DFT results

## C3H12Li2N6O7S [C2/c]
r²SCAN+rVV10 shifted to the HSE06 gap results
direct absorption edge (α = 1 μm⁻¹): 7.31 eV
calculated excess of the optical onset over the energy gap: 0.21 eV
direct absorption edge (α = 10 μm⁻¹): 7.50 eV
direct optical absorption coefficient α at λ = 589 nm: 0.00 per μm
ideal solar conversion efficiency of a 0.5 micron thick PV cell without phonon-assisted absorption: 0.0 %

## Na2Sr2MoO6 [C2/m]
r²SCAN shifted to the HSE06 gap results
direct absorption edge (α = 1 μm⁻¹): 4.24 eV
calculated excess of the optical onset over the energy gap: 0.22 eV
direct absorption edge (α = 10 μm⁻¹): 4.53 eV
direct optical absorption coefficient α at λ = 589 nm: 0.00 per μm
ideal solar conversion efficiency of a 0.5 micron thick PV cell without phonon-assisted absorption: 0.0 %

## TlAgPuCl5 [C2/c]
r²SCAN+rVV10 shifted to the HSE06 gap results
direct absorption edge (α = 1 μm⁻¹): 3.55 eV
calculated excess of the optical onset over the energy gap: 0.06 eV
direct absorption edge (α = 10 μm⁻¹): 5.98 eV
direct optical absorption coefficient α at λ = 589 nm: 0.00 per μm
ideal solar conversion efficiency of a 0.5 micron thick PV cell without phonon-assisted absorption: 0.7 %

## Sr5(AsO4)3F [P63/m]
r²SCAN shifted to the HSE06 gap results
direct absorption edge (α = 1 μm⁻¹): 6.46 eV
calculated excess of the optical onset over the energy gap: 0.37 eV
direct absorption edge (α = 10 μm⁻¹): 7.00 eV
direct optical absorption coefficient α at λ = 589 nm: 0.00 per μm
ideal solar conversion efficiency of a 0.5 micron thick PV cell without phonon-assisted absorption: 0.0 %

## CdMnO2Cl [P21/m]
r²SCAN+U shifted to the HSE06 gap results
direct absorption edge (α = 1 μm⁻¹): 3.21 eV
calculated excess of the optical onset over the energy gap: 0.02 eV
direct absorption edge (α = 10 μm⁻¹): 3.70 eV
direct optical absorption coefficient α at λ = 589 nm: 0.00 per μm
ideal solar conversion efficiency of a 0.5 micron thick PV cell without phonon-assisted absorption: 2.3 %

## CsAuF4 [Immm]
r²SCAN shifted to the HSE06 gap results
direct absorption edge (α = 1 μm⁻¹): 4.80 eV
calculated excess of the optical onset over the energy gap: 0.24 eV
direct absorption edge (α = 10 μm⁻¹): 6.58 eV
direct optical absorption coefficient α at λ = 589 nm: 0.00 per μm
ideal solar conversion efficiency of a 0.5 micron thick PV cell without phonon-assisted absorption: 0.0 %

## ordered Rb1.5Li0.5CdH4 [P-3m1]
r²SCAN shifted to the HSE06 gap results
direct absorption edge (α = 1 μm⁻¹): 5.12 eV
calculated excess of the optical onset over the energy gap: 0.42 eV
direct absorption edge (α = 10 μm⁻¹): 5.39 eV
direct optical absorption coefficient α at λ = 589 nm: 0.00 per μm
ideal solar conversion efficiency of a 0.5 micron thick PV cell without phonon-assisted absorption: 0.0 %

## Cs4Sb2S5 [Cm]
r²SCAN+rVV10 shifted to the HSE06 gap results
direct absorption edge (α = 1 μm⁻¹): 3.18 eV
calculated excess of the optical onset over the energy gap: 0.08 eV
direct absorption edge (α = 10 μm⁻¹): 3.62 eV
direct optical absorption coefficient α at λ = 589 nm: 0.00 per μm
ideal solar conversion efficiency of a 0.5 micron thick PV cell without phonon-assisted absorption: 2.8 %

## KCeZnSe3 [Cmcm]
r²SCAN+rVV10 shifted to the HSE06 gap results
direct absorption edge (α = 1 μm⁻¹): 3.11 eV
calculated excess of the optical onset over the energy gap: 0.05 eV
direct absorption edge (α = 10 μm⁻¹): 4.80 eV
direct optical absorption coefficient α at λ = 589 nm: 0.00 per μm
ideal solar conversion efficiency of a 0.5 micron thick PV cell without phonon-assisted absorption: 1.7 %

## NbOF3 [P212121]
r²SCAN shifted to the HSE06 gap results
direct absorption edge (α = 1 μm⁻¹): 5.43 eV
calculated excess of the optical onset over the energy gap: 0.02 eV
direct absorption edge (α = 10 μm⁻¹): 5.45 eV
direct optical absorption coefficient α at λ = 589 nm: 0.00 per μm
ideal solar conversion efficiency of a 0.5 micron thick PV cell without phonon-assisted absorption: 0.0 %

## PbAl2I2Br6 [C2/m]
r²SCAN+rVV10 shifted to the HSE06 gap results
direct absorption edge (α = 1 μm⁻¹): 4.10 eV
calculated excess of the optical onset over the energy gap: 0.13 eV
direct absorption edge (α = 10 μm⁻¹): 4.60 eV
direct optical absorption coefficient α at λ = 589 nm: 0.00 per μm
ideal solar conversion efficiency of a 0.5 micron thick PV cell without phonon-assisted absorption: 0.0 %

## BaCu2Ge2O7 [Pnma]
r²SCAN shifted to the HSE06 gap results
direct absorption edge (α = 1 μm⁻¹): 4.12 eV
calculated excess of the optical onset over the energy gap: 0.01 eV
direct absorption edge (α = 10 μm⁻¹): 4.14 eV
direct optical absorption coefficient α at λ = 589 nm: 0.00 per μm
ideal solar conversion efficiency of a 0.5 micron thick PV cell without phonon-assisted absorption: 0.0 %

## Tl3Sc(BO3)2 [P-3m1]
r²SCAN shifted to the HSE06 gap results
direct absorption edge (α = 1 μm⁻¹): 3.45 eV
calculated excess of the optical onset over the energy gap: 0.10 eV
direct absorption edge (α = 10 μm⁻¹): 3.50 eV
direct optical absorption coefficient α at λ = 589 nm: 0.00 per μm
ideal solar conversion efficiency of a 0.5 micron thick PV cell without phonon-assisted absorption: 1.4 %

## K3PmDy2O6 [C2/m]
r²SCAN shifted to the HSE06 gap results
remark: 4f levels left out
direct absorption edge (α = 1 μm⁻¹): 5.55 eV
calculated excess of the optical onset over the energy gap: 0.16 eV
direct absorption edge (α = 10 μm⁻¹): 5.71 eV
direct optical absorption coefficient α at λ = 589 nm: 0.00 per μm
ideal solar conversion efficiency of a 0.5 micron thick PV cell without phonon-assisted absorption: 0.0 %

## C11H23FeN2SSi2 [P-1]
r²SCAN+rVV10 shifted to the HSE06 gap results
direct absorption edge (α = 1 μm⁻¹): 3.25 eV
calculated excess of the optical onset over the energy gap: 0.03 eV
direct absorption edge (α = 10 μm⁻¹): 3.82 eV
direct optical absorption coefficient α at λ = 589 nm: 0.00 per μm
ideal solar conversion efficiency of a 0.5 micron thick PV cell without phonon-assisted absorption: 2.0 %

## SrNiF5 [C2/c]
r²SCAN+U shifted to the HSE06 gap results
direct absorption edge (α = 1 μm⁻¹): 3.74 eV
calculated excess of the optical onset over the energy gap: 0.15 eV
direct absorption edge (α = 10 μm⁻¹): 5.10 eV
direct optical absorption coefficient α at λ = 589 nm: 0.00 per μm
ideal solar conversion efficiency of a 0.5 micron thick PV cell without phonon-assisted absorption: 0.3 %

## La5O4(SeO3)2Br3 [C2/m]
r²SCAN shifted to the HSE06 gap results
direct absorption edge (α = 1 μm⁻¹): 5.18 eV
calculated excess of the optical onset over the energy gap: 0.24 eV
direct absorption edge (α = 10 μm⁻¹): 5.25 eV
direct optical absorption coefficient α at λ = 589 nm: 0.00 per μm
ideal solar conversion efficiency of a 0.5 micron thick PV cell without phonon-assisted absorption: 0.0 %

## C20H26N4 [P-1]
r²SCAN+rVV10 shifted to the HSE06 gap results
direct absorption edge (α = 1 μm⁻¹): 5.03 eV
calculated excess of the optical onset over the energy gap: 0.12 eV
direct absorption edge (α = 10 μm⁻¹): 5.06 eV
direct optical absorption coefficient α at λ = 589 nm: 0.00 per μm
ideal solar conversion efficiency of a 0.5 micron thick PV cell without phonon-assisted absorption: 0.0 %

## Na3LaMn3O3(AsO4)3 [P63/m]
r²SCAN+U shifted to the HSE06 gap results
direct absorption edge (α = 1 μm⁻¹): 3.28 eV
calculated excess of the optical onset over the energy gap: 0.16 eV
direct absorption edge (α = 10 μm⁻¹): 3.83 eV
direct optical absorption coefficient α at λ = 589 nm: 0.00 per μm
ideal solar conversion efficiency of a 0.5 micron thick PV cell without phonon-assisted absorption: 2.2 %

## Rb4TlBr5 [I4/m]
r²SCAN+rVV10 shifted to the HSE06 gap results
direct absorption edge (α = 1 μm⁻¹): 4.65 eV
calculated excess of the optical onset over the energy gap: 0.01 eV
direct absorption edge (α = 10 μm⁻¹): 4.65 eV
direct optical absorption coefficient α at λ = 589 nm: 0.00 per μm
ideal solar conversion efficiency of a 0.5 micron thick PV cell without phonon-assisted absorption: 0.0 %

## BaCu4TiO(PO4)4 [P4212]
r²SCAN shifted to the HSE06 gap results
direct absorption edge (α = 1 μm⁻¹): 4.28 eV
calculated excess of the optical onset over the energy gap: 0.06 eV
direct absorption edge (α = 10 μm⁻¹): 4.38 eV
direct optical absorption coefficient α at λ = 589 nm: 0.00 per μm
ideal solar conversion efficiency of a 0.5 micron thick PV cell without phonon-assisted absorption: 0.0 %

## KYP2O7 [Cmcm]
r²SCAN shifted to the HSE06 gap results
direct absorption edge (α = 1 μm⁻¹): 8.10 eV
calculated excess of the optical onset over the energy gap: 0.99 eV
direct absorption edge (α = 10 μm⁻¹): 8.31 eV
direct optical absorption coefficient α at λ = 589 nm: 0.00 per μm
ideal solar conversion efficiency of a 0.5 micron thick PV cell without phonon-assisted absorption: 0.0 %

## KPb2Br5 [P21/c]
r²SCAN+rVV10 shifted to the HSE06 gap results
direct absorption edge (α = 1 μm⁻¹): 4.09 eV
calculated excess of the optical onset over the energy gap: 0.19 eV
direct absorption edge (α = 10 μm⁻¹): 4.23 eV
direct optical absorption coefficient α at λ = 589 nm: 0.00 per μm
ideal solar conversion efficiency of a 0.5 micron thick PV cell without phonon-assisted absorption: 0.0 %

## K4SnSiSe6 [P1]
r²SCAN+rVV10 shifted to the HSE06 gap results
direct absorption edge (α = 1 μm⁻¹): 2.96 eV
calculated excess of the optical onset over the energy gap: 0.11 eV
direct absorption edge (α = 10 μm⁻¹): 3.23 eV
direct optical absorption coefficient α at λ = 589 nm: 0.00 per μm
ideal solar conversion efficiency of a 0.5 micron thick PV cell without phonon-assisted absorption: 5.1 %

## C11H13NO2 [C2]
r²SCAN+rVV10 shifted to the HSE06 gap results
direct absorption edge (α = 1 μm⁻¹): 4.27 eV
calculated excess of the optical onset over the energy gap: 0.15 eV
direct absorption edge (α = 10 μm⁻¹): 4.33 eV
direct optical absorption coefficient α at λ = 589 nm: 0.00 per μm
ideal solar conversion efficiency of a 0.5 micron thick PV cell without phonon-assisted absorption: 0.0 %

## Rb2Bi(IO3)5 [Aem2]
r²SCAN shifted to the HSE06 gap results
direct absorption edge (α = 1 μm⁻¹): 4.40 eV
calculated excess of the optical onset over the energy gap: 0.12 eV
direct absorption edge (α = 10 μm⁻¹): 4.67 eV
direct optical absorption coefficient α at λ = 589 nm: 0.00 per μm
ideal solar conversion efficiency of a 0.5 micron thick PV cell without phonon-assisted absorption: 0.0 %

## KNa2BiBr6 [R3]
r²SCAN shifted to the HSE06 gap + spin-orbit coupling results
direct absorption edge (α = 1 μm⁻¹): 3.34 eV
calculated excess of the optical onset over the energy gap: 0.02 eV
direct absorption edge (α = 10 μm⁻¹): 3.36 eV
direct optical absorption coefficient α at λ = 589 nm: 0.00 per μm
ideal solar conversion efficiency of a 0.5 micron thick PV cell without phonon-assisted absorption: 2.0 %

## SrCrTi(PO4)3 [R3c]
r²SCAN+U shifted to the HSE06 gap results
direct absorption edge (α = 1 μm⁻¹): 3.96 eV
calculated excess of the optical onset over the energy gap: 0.05 eV
direct absorption edge (α = 10 μm⁻¹): 4.90 eV
direct optical absorption coefficient α at λ = 589 nm: 0.00 per μm
ideal solar conversion efficiency of a 0.5 micron thick PV cell without phonon-assisted absorption: 0.0 %

## CaZn2(AsO4)2 [P-1]
r²SCAN shifted to the HSE06 gap results
direct absorption edge (α = 1 μm⁻¹): 5.29 eV
calculated excess of the optical onset over the energy gap: 0.35 eV
direct absorption edge (α = 10 μm⁻¹): 5.95 eV
direct optical absorption coefficient α at λ = 589 nm: 0.00 per μm
ideal solar conversion efficiency of a 0.5 micron thick PV cell without phonon-assisted absorption: 0.0 %

## KSnBr2F [P21/m]
r²SCAN+rVV10 shifted to the HSE06 gap results
direct absorption edge (α = 1 μm⁻¹): 3.87 eV
calculated excess of the optical onset over the energy gap: 0.19 eV
direct absorption edge (α = 10 μm⁻¹): 4.24 eV
direct optical absorption coefficient α at λ = 589 nm: 0.00 per μm
ideal solar conversion efficiency of a 0.5 micron thick PV cell without phonon-assisted absorption: 0.1 %

## Rb4PdP2S8 [P-1]
r²SCAN+rVV10 shifted to the HSE06 gap results
direct absorption edge (α = 1 μm⁻¹): 3.00 eV
calculated excess of the optical onset over the energy gap: 0.15 eV
direct absorption edge (α = 10 μm⁻¹): 3.97 eV
direct optical absorption coefficient α at λ = 589 nm: 0.00 per μm
ideal solar conversion efficiency of a 0.5 micron thick PV cell without phonon-assisted absorption: 3.9 %

## Rb2HfBr4Cl2 [C2/m]
r²SCAN+rVV10 shifted to the HSE06 gap results
direct absorption edge (α = 1 μm⁻¹): 4.60 eV
calculated excess of the optical onset over the energy gap: 0.24 eV
direct absorption edge (α = 10 μm⁻¹): 4.74 eV
direct optical absorption coefficient α at λ = 589 nm: 0.00 per μm
ideal solar conversion efficiency of a 0.5 micron thick PV cell without phonon-assisted absorption: 0.0 %